PBE predicts that P on the Se site (P_Se) in Sn3SeTe2 (space group P-3m1, #164) (under -0.75% of biaxial strain in the (0001) plane ({111} on the underlying cubic axes), 1 in 4) has a calculated electronic gap between occupied and empty levels of 0.000 eV.
PBE predicts that wolframite-type NbScO4 (space group P2/c, #13) has a formation energy of -3.11 eV atom⁻¹.
PBE0@PBE predicts that Zn4CdSSe4 (space group Cm, #8) has a calculated maximum bandgap in the neighbourhood of the Fermi energy of 2.546 eV and a calculated electronic gap between occupied and empty levels of 2.546 eV.
HSE06@PBE gives Zn2SSe(11-20) (space group R3m, #160) (3.9 Å film) a calculated direct band gap of 3.698 eV.
PBEsol predicts that NaKRb2S6 (space group Cm, #8) has a static dielectric constant of 9.7.
PBEsol predicts that MgCdSSe (space group R3m, #160) has a lattice parameter a of 4.155 Å and a lattice parameter c of 20.36 Å.
MACE-MPA-0 (machine-learned potential) predicts that Al2InScO6 (space group R3, #146) has a bulk modulus B of 189 GPa.
LDA gives a 2D slab of GaTiCl6 (space group R3, #146) (2 layers) a highest spin magnetic moment among all atomic sites of 0.604 Bohr magnetons.
RPBE gives the (001) surface of clausthalite (PbSe) (9.1 Å film) an EA of 3.46 eV. When PbSe (Fm-3m) is measured, the electron affinity is 4.2 eV.
PBEsol predicts that InAl2B3N6 (space group Cm) has an atomic volume of 8.7 Å³/atom.
PBEsol gives a sheet of Bi4Sb2Te3S6 an EA of 4.89 eV.
PBEsol gives Ta on the Zr site (Ta_Zr) (site 1 of 2) in Zr2GeSiO8 (space group I-4, #82) (1 in 4) (remark: doubtful) a highest spin magnetic moment among all atomic sites of 0.673 Bohr magnetons.